LAK run on Y3Tl5 intermetallic in Cmcm, #63, r²SCAN geometry, b < a < c setting finished: ballistic conductance per area (across the (111) plane) = 0.315 ×10¹⁵ S/m²